H-covered Si(001)-2×1 with rebonded SB steps, reaction Si3H8(g) + H* → SiH3* + Si2H6(g) (exchange with a surface group; the molecule's Si atom gives one of its own H atoms to the leaving group, and takes the surface's) at a surface Si atom that is rebonded to a step, 4.73 nm² cell | rev-vdW-DF2//r2SCAN+rVV10 (remark: not checked against measurements; a lower path may exist) | forward reaction barrier from the adsorbed state 1.77 eV | E_TS − E(separated reactants) 1.30 eV | barrier for the back reaction of the adsorbed products 1.89 eV | ΔE‡_overall, largest rise from any state to a subsequent one, desorption step included 1.77 eV
bare Ru(0001), reaction Ru(C6H6)(chd) → Ru(chd)* + C6H6* (Ru(C6H6)(chd) = (benzene)(1,3-cyclohexadiene)ruthenium), 1.01 nm² cell | optB88-vdW//r2SCAN+rVV10 (remark: r2SCAN+rVV10 missed its lab check on barriers; a higher saddle may lie on the way; crowded by its periodic images; the adsorbed molecule has a nearly broken bond; the saddle covers only part of the step) | transition-state energy relative to the adsorbed state 0.84 eV
bare Cu(111), reaction HfCp(NMe2)3 → C11H22HfN3* + H* (by C-H scission; HfCp(NMe2)3 = (cyclopentadienyl)tris(dimethylamido)hafnium), 0.88 nm² cell | r2SCAN+rVV10 (remark: this method missed its lab check on barriers; crowded by its periodic images) | transition-state energy relative to the adsorbed state 0.72 eV
model native oxide of W: a-WO₃, 4.1 OH nm⁻², reaction O-H* + Ru(EtCp)2 → O-Ru(EtCp)* + EtCpH (Ru(EtCp)2 = bis(ethylcyclopentadienyl)ruthenium) at a full inhibitor layer of acetic acid (bound by AcOH + OH* → C2H3O2* + H2O; 3.4 per nm²), less one molecule per cell,, 1.46 nm² supercell | rev-vdW-DF2//r2SCAN+rVV10 (remark: not checked against measurements; from a constrained structure, not a true saddle; its electronic state is in doubt; one patch of a glass that a learned potential made) | transition-state energy relative to the adsorbed state 1.46 eV
α-cristobalite SiO₂(101) surface with 4.9 single silanols/nm², etch step (*O)3Si(CF3) + HCl(g) → (*O)2SiCl(CF3) + *OH (HCl breaking the Si-O back bond), 1.63 nm² surface cell | HSE06-D3(BJ)//r2SCAN+rVV10 with a ωB97M-V cluster correction (remark: r2SCAN+rVV10 missed its lab check on barriers) | ΔE‡ relative to the adsorbed reactants 1.72 eV | energy of the transition state with respect to the infinitely separated reactants 1.33 eV | E_a,rev 1.03 eV
hydrogenated amorphous silicon, with 10% H (modelled as H12Si108), reaction Si-H + H2O → Si-OH + H2 of one molecule with one Si-H bond, at one 1.5 Å bond picked for a low transition state, with the attacked Si bonded to H at 1.50, Si at 2.30, Si at 2.32 and Si at 2.32 Å, and the leaving H to 1 Si | r2SCAN on r2SCAN+rVV10 geometries (remark: barely checked against measurements; a learned potential made the glass; probably about 0.2 eV too low, to judge by coupled cluster on molecules) | activation energy relative to the molecule's lowest-energy state next to the bond 1.63 eV
Mo(110) with its terrace covered by 3.6 Cl per nm², etch step *MoO2Cl + *Cl → MoO2Cl2(g) (the Mo is an adatom, and takes Cl from the terrace), 1.12 nm² surface cell | RPBE//r2SCAN+rVV10 (remark: not checked against measurements) | E_act 0.58 eV | reverse barrier height referenced to an intermediate -0.03 eV | max_(i<j) (E_j − E_i) along the reaction path, including desorption 3.08 eV
Cl-terminated m-HfO₂(1̄11) (9.2 Cl nm⁻²), ligand transfer Cl* + Hacac → acac* + HCl, which hands acac to a top Hf atom (originally bonded to 4 O and 3 Cl), 1.31 nm² surface cell | RPBE//r2SCAN+rVV10 (remark: r2SCAN+rVV10 missed its lab check on barriers; a higher saddle may lie on the way; a lower path may exist; includes the strain of a crowded layer) | intrinsic barrier from the adsorbed state 1.61 eV | E_TS − E_separated reactants 1.90 eV | max_(i<j) (E_j − E_i) along the reaction path, including desorption 1.90 eV